DFT results

Task: estimate the PBEsol result for the niobium silicide Nb$_5$Si$_3$ (I4/mcm).
Answer: density of electronic states g(E) within roughly 0.4 eV on either side of the Fermi level 0.427 states/eV per atom

Q: What does optB88-vdW give for ZnAu$_2$SiH$_8$ (P3m1) (remark: doubtful)?
A: The density of electronic states g(E) within roughly 0.4 eV on either side of the Fermi level is 0.135 states/eV per atom.

Q: What does LDA give for MgPb2Zn3S6 (P4/mmm) (remark: doubtful)?
A: The density of electronic states g(E) within roughly 0.4 eV on either side of the Fermi level is 0.190 states/eV per atom.

Q: What does revTPSS give for TaNbN2 (P3m1) (at 20 GPa)?
A: The density of electronic states g(E) within roughly 0.4 eV on either side of the Fermi level is 0.283 states/eV per atom.

Q: What does rev-vdW-DF2 give for the titanium niobium nitride Ti$_2$NbN$_3$ (Immm)?
A: The density of electronic states g(E) within roughly 0.4 eV on either side of the Fermi level is 0.430 states/eV per atom and the energy relative to the Pmmm ordering is -9.220 meV per atom.

Task: estimate the WC result for Cu3In5Sn3Sb (Amm2) (+1.6% uniaxial strain along [010]).
Answer: density of electronic states g(E) within roughly 0.4 eV on either side of the Fermi level 0.415 states/eV per atom

Q: What does r²SCAN give for V$_6$CN$_5$ (P2/m)?
A: The density of electronic states g(E) within roughly 0.4 eV on either side of the Fermi level is 0.756 states/eV per atom.

Q: What does LAK give for WGeSi (Amm2) (+2% [010] uniaxial strain, lateral dimensions fixed) (remark: doubtful)?
A: The density of electronic states g(E) within roughly 0.4 eV on either side of the Fermi level is 0.120 states/eV per atom.

Task: estimate the PBE result for SrPbRu2O6 (Pmma) (Pmma order with 33% unlike pairs).
Answer: density of electronic states g(E) within roughly 0.4 eV on either side of the Fermi level 0.514 states/eV per atom, spin polarisation near the Fermi level -32.41 %, largest single-site spin moment (m$_{max}$) 1.004 μ_B and energy relative to the Imm2 ordering 1.533 meV per atom

Task: estimate the r²SCAN result for the palladium selenide PdSe$_2$ (Pa$\bar{3}$).
Answer: density of electronic states g(E) within roughly 0.4 eV on either side of the Fermi level 0.550 states/eV per atom

Task: estimate the r²SCAN result for the titanium tantalum niobium nitride Ti$_2$Ta$_3$NbN$_6$ (P$\bar{6}$m2).
Answer: density of electronic states g(E) within roughly 0.4 eV on either side of the Fermi level 0.337 states/eV per atom

Q: What does PBE give for Co2Ni3Si10 (I4/mmm) (-2.25% biaxial strain in the (001) plane)?
A: The density of electronic states g(E) within roughly 0.4 eV on either side of the Fermi level is 0.169 states/eV per atom, the strain energy is 8.683 meV per atom and the half-trace of the in-plane stress tensor (compression negative) is -4.943 GPa.

Task: estimate the optB88-vdW result for the barium tin telluride Ba$_3$Sn$_2$Te$_7$ (I4/mmm) (external pressure of 2 GPa) (remark: doubtful).
Answer: density of electronic states g(E) within roughly 0.4 eV on either side of the Fermi level 0.326 states/eV per atom

Task: estimate the PBE result for CaCo2O4 (C2/c) (remark: not the ground state).
Answer: density of electronic states g(E) within roughly 0.4 eV on either side of the Fermi level 0.694 states/eV per atom and largest single-site spin moment (m$_{max}$) 1.644 μ_B

Q: What does optB88-vdW give for HgBa2Ca2Cu3O8 (P4/mmm) (remark: doubtful)?
A: The density of electronic states g(E) within roughly 0.4 eV on either side of the Fermi level is 0.141 states/eV per atom.

Task: estimate the PBE result for WMoB4 (P-3m1) (+1.2% biaxial strain in the (0001) plane).
Answer: density of electronic states g(E) within roughly 0.4 eV on either side of the Fermi level 0.284 states/eV per atom

Task: estimate the PBE result for the lanthanum vanadium oxide La$_2$V$_2$O$_9$ (C2/m).
Answer: density of electronic states g(E) within roughly 0.4 eV on either side of the Fermi level 0.120 states/eV per atom

Q: What does LDA give for Co$_2$SiO$_4$ (Fd$\bar{3}$m)?
A: The density of electronic states g(E) within roughly 0.4 eV on either side of the Fermi level is 0.593 states/eV per atom, the spin polarisation near the Fermi level is -92.50 % and the largest single-site spin moment (m$_{max}$) is 2.549 μ_B.
In experiments on Co2SiO4 (olivine, Pnma), the ordered moment is 3.86 μB (single crystal, for Co, 2.5 K, Co1 site (0,0,0), total moment, single-crystal neutron diffraction).

Q: What does PBEsol give for the hafnium tungsten titanium oxide HfWTi$_2$O$_8$ (Pmmm) ((001) plane strained biaxially by +1.6%) (remark: doubtful)?
A: The density of electronic states g(E) within roughly 0.4 eV on either side of the Fermi level is 0.437 states/eV per atom, the spin polarisation near the Fermi level is 30.97 % and the largest single-site spin moment (m$_{max}$) is 0.405 μ_B.

Q: What does revTPSS give for RuCo3Si8 (R-3m) (at 6 GPa)?
A: The density of electronic states g(E) within roughly 0.4 eV on either side of the Fermi level is 0.325 states/eV per atom.

Task: estimate the WC result for the hafnium niobium titanium carbide Hf$_2$NbTi$_3$C$_6$ (C2/m) ((001) plane strained biaxially by -3.6%).
Answer: density of electronic states g(E) within roughly 0.4 eV on either side of the Fermi level 0.213 states/eV per atom

Task: estimate the PBEsol result for the hafnium tantalum niobium nitride HfTa$_3$Nb$_2$N$_6$ (P3m1).
Answer: density of electronic states g(E) within roughly 0.4 eV on either side of the Fermi level 0.387 states/eV per atom

Task: estimate the AM05 result for Fe$_7$Pt$_8$Mn intermetallic (Cmmm).
Answer: density of electronic states g(E) within roughly 0.4 eV on either side of the Fermi level 0.812 states/eV per atom, spin polarisation near the Fermi level -27.09 % and largest single-site spin moment (m$_{max}$) 3.374 μ_B

Q: What does PBE+D3(BJ) give for NbMo2TaS8 (P-6m2) (at 4 GPa) (remark: doubtful)?
A: The density of electronic states g(E) within roughly 0.4 eV on either side of the Fermi level is 0.348 states/eV per atom.

Task: estimate the revTPSS result for MnFe$_2$Ni$_9$ intermetallic (P$\bar{3}$m1).
Answer: density of electronic states g(E) within roughly 0.4 eV on either side of the Fermi level 0.706 states/eV per atom, spin polarisation near the Fermi level -40.28 % and largest single-site spin moment (m$_{max}$) 3.265 μ_B

Q: What does PBEsol give for MgAl (Fd-3m)?
A: The density of electronic states g(E) within roughly 0.4 eV on either side of the Fermi level is 0.464 states/eV per atom.

Q: What does r²SCAN give for Ni$_6$AuCu$_2$Sn$_3$ intermetallic (Immm) ((100) plane strained biaxially by -1%)?
A: The density of electronic states g(E) within roughly 0.4 eV on either side of the Fermi level is 0.509 states/eV per atom.

Q: What does PBEsol give for the yttrium copper telluride YCu$_3$Te$_3$ (R$\bar{3}$) (using the YCu$_3$Se$_3$ cell parameters)?
A: The density of electronic states g(E) within roughly 0.4 eV on either side of the Fermi level is 0.100 states/eV per atom.

Q: What does PBEsol give for ordered W$_{0.375}$Mo$_{0.625}$N (Pm)?
A: The density of electronic states g(E) within roughly 0.4 eV on either side of the Fermi level is 0.384 states/eV per atom.

Q: What does PBE give for tetragonal Nb$_5$Ge$_3$ ((110) plane strained biaxially by -1.5%)?
A: The density of electronic states g(E) within roughly 0.4 eV on either side of the Fermi level is 0.443 states/eV per atom, the strain energy is 8.788 meV per atom and the half-trace of the in-plane stress tensor (compression negative) is -5.454 GPa.

Task: estimate the r2SCAN+D3(BJ) result for Sn$_4$S$_3$Se$_4$Te (P3m1).
Answer: density of electronic states g(E) within roughly 0.4 eV on either side of the Fermi level 0.331 states/eV per atom

Task: estimate the r²SCAN result for La$_2$NiIn$_5$Ga$_5$ intermetallic (I$\bar{4}$m2).
Answer: density of electronic states g(E) within roughly 0.4 eV on either side of the Fermi level 0.302 states/eV per atom